{"formula": "Na3HgF6", "sg": "R3", "xc": "DFT (r2SCAN)", "magnetic polarization J [T]": 0.082, "Fermi-level spin polarization [%]": -100}
{"formula": "EuAl3(BO3)4", "sg": "C2", "xc": "DFT (r2SCAN)", "electron occupation of the 5d subshell per europium atom": 1.1, "Eu 5d-band center vs. VBM (occupied states) [eV]": -3.33, "electron occupation of the 4f subshell per europium atom": 6.2, "Eu 4f-band center vs. VBM (occupied states) [eV]": -1.07, "electron occupation of the 3p subshell per aluminum atom": 0.7, "Al 3p-band center vs. VBM (occupied states) [eV]": -4.66}
{"formula": "Y4Sb3S", "sg": "Cmmm", "xc": "r²SCAN+rVV10", "modulus of elasticity in shear [GPa]": 45.3, "elastic modulus [GPa]": 112, "Poisson's coefficient ν": 0.24, "density ρ [g/cc]": 5.70, "bulk modulus [GPa]": 71.1, "elastic anisotropy (universal index)": 0.90}
{"formula": "K2EuSiSe5", "sg": "P2_1/c", "xc": "r²SCAN+rVV10", "Eu atomic magnetic moment μ(Eu) [Bohr magnetons]": 6.83}
{"formula": "ZnGaAlS4", "sg": "I-4", "xc": "DFT (r2SCAN)", "valence-band separation Ev1 − Ev2 [eV]": 0.00}
{"formula": "CuNiCoO4", "sg": "C2/m", "xc": "r²SCAN+U", "copper 3d density of states at the Fermi energy per eV per copper atom": 0.21, "nickel 3d density of states at the Fermi energy per eV per nickel atom": 0.28, "cobalt 3d density of states at the Fermi energy per eV per cobalt atom": 0.11, "oxygen 2p density of states at the Fermi energy per eV per oxygen atom": 0.17}
{"formula": "CsTlZn2Cl8", "sg": "R-3", "xc": "hybrid DFT (HSE06)", "calculated band gap [eV]": 2.57}
{"formula": "MnTa6C3S6", "sg": "C2/m", "xc": "hybrid DFT (HSE06)", "calculated band gap [eV]": 0.00}
{"formula": "Rb2KCaBr5", "sg": "Immm", "xc": "r²SCAN+rVV10 shifted to the HSE06 gap", "absorption threshold for vertical transitions at α = 1 μm⁻¹ [eV]": 5.10, "calculated absorption edge offset above Eg [eV]": 0.25, "absorption threshold for vertical transitions at α = 10 μm⁻¹ [eV]": 6.18, "coefficient of direct absorption for 589 nm light [per μm]": 0.00, "maximum theoretical PV efficiency for a 0.5-micrometer-thick absorber (direct absorption only) [%]": 0.0}
{"formula": "Tl4V2O7", "sg": "P-3m1", "xc": "DFT (r2SCAN)", "Vzz at the V nucleus [×10²¹ V/m²]": 4.01, "quadrupole asymmetry parameter for vanadium": 0.00, "V quadrupolar coupling magnitude [MHz]": 5.04, "highest-frequency V NQR line [MHz]": 1.08}
{"formula": "Sc3Ru3AsP2", "sg": "P-62m", "xc": "DFT (r2SCAN)", "real part of the dielectric function at 633 nm": 9.6, "imaginary relative permittivity (2nk) at 633 nm": 21}
{"formula": "FeTe3O7Br", "sg": "P2_1/c", "xc": "r²SCAN+U", "mean net atomic charge of Fe from Bader analysis [e]": 1.94, "mean net atomic charge of Te from Bader analysis [e]": 2.42, "mean net atomic charge of Br from Bader analysis [e]": -0.62, "mean net atomic charge of O from Bader analysis [e]": -1.23}
{"formula": "Ti2Nb2Rh", "sg": "I4/mmm", "xc": "DFT (r2SCAN)", "DOS at the Fermi level [per eV per atom]": 0.89}
{"formula": "MgZn4Al", "sg": "Immm", "xc": "DFT (r2SCAN)", "electron occupation of the 3d subshell per zinc atom": 10, "mean energy of the filled zinc 3d states measured from the Fermi level [eV]": -7.94, "electron occupation of the 3p subshell per aluminum atom": 3.3, "mean energy of the filled aluminum 3p states measured from the Fermi level [eV]": -4.16}
{"formula": "Zr3RhIr2Ga3", "sg": "P-62m", "xc": "DFT (r2SCAN)", "minimum Rh–Ga interatomic distance [Å]": 2.57, "minimum Ir–Ga interatomic distance [Å]": 2.68, "minimum Zr–Ir interatomic distance [Å]": 2.79}
{"formula": "Tl3Bi2PuTe6", "sg": "C2/m", "xc": "hybrid DFT (HSE06)", "calculated smallest direct band-gap energy Eg,dir [eV]": 1.21}
{"formula": "Ba8As5Te", "sg": "I-4", "xc": "r²SCAN+rVV10", "ωp [eV]": 1.19, "root-mean-square Fermi velocity [×10⁵ m/s]": 1.43, "product of electrical resistivity ρ and carrier mean free path λ [×10⁻¹⁶ Ω m²]": 59.0, "smallest principal plasma frequency [eV]": 1.15, "highest plasma frequency ωp in any direction [eV]": 1.25, "figure of merit ρλ along the optimal transport axis [×10⁻¹⁶ Ω m²]": 50.4}
{"formula": "ordered GeSe0.25S0.75", "sg": "P-1", "xc": "r²SCAN+rVV10 shifted to the HSE06 gap", "calculated absorption edge offset above Eg [eV]": 0.44, "absorption threshold for vertical transitions at α = 10 μm⁻¹ [eV]": 2.39, "coefficient of direct absorption for 589 nm light [per μm]": 1.1, "maximum theoretical PV efficiency for a 0.5-micrometer-thick absorber (direct absorption only) [%]": 20.6}
{"formula": "CaCo2Si", "sg": "R-3m", "xc": "DFT (r2SCAN)", "CIELAB lightness L*": 74, "CIELAB red-green coordinate a*": 4, "b* coordinate in CIELAB colour space": 2, "chroma C*": 5}
{"formula": "Li2CaPuF8", "sg": "I-4", "xc": "r²SCAN+U", "minimum Li–F interatomic distance [Å]": 1.90, "minimum Pu–F interatomic distance [Å]": 2.25, "minimum Ca–F interatomic distance [Å]": 2.33}
{"formula": "Cm(OH)3", "sg": "P6_3/m", "xc": "DFT (r2SCAN)", "minimum O–H interatomic distance [Å]": 0.96, "shortest Cm–O bond length [Å]": 2.50}
{"formula": "Ca2Rh2CuSi3", "sg": "Amm2", "xc": "DFT (r2SCAN)", "volume-normalised absorption cross-section of a small spherical particle in water over 400–700 nm [μm²/μm³]": 21, "volume-normalised absorption cross-section of a small spherical particle in water over 700–1350 nm [μm²/μm³]": 4.9}
{"formula": "MgPd2As", "sg": "Pnma", "xc": "DFT (r2SCAN)", "E_form [eV per atom]": -0.58}
{"formula": "Pd2CuSb", "sg": "Fm-3m", "xc": "DFT (r2SCAN)", "imaginary part of the dielectric constant due to interband transitions at 3 eV": 10, "imaginary part of the dielectric constant due to interband transitions at 5 eV": 6.3}